Calculated properties

[r²SCAN+rVV10] SiF2 on the 2×1 reconstructed Si(100) surface terminated by one Cl per dimer atom, coverage 0.85 per nm², reacted: SiF2Cl (with Cl from the surface, on Si) (remark: not checked against measurements; other products may be lower): adsorption energy of the reacted state relative to the gas-phase molecule (negative if exothermic) = -1.95 eV
[r²SCAN-D4/SMD//B3LYP-D4 with no outer waters] aqueous conversion of [Cu(C2H8N2)2(H2O)2]²⁺ (octahedral, doublet, ligand bound by 4 amine N) to [Cu(C2H8N2)2(H2O)]²⁺ (square pyramidal, doublet, ligand bound by 4 amine N), balanced by liquid water; ligand, in any protonation state: ethylenediamine (remark: not checked against measurements): standard-state Gibbs free energy change (25 °C) = -4.6 kJ/mol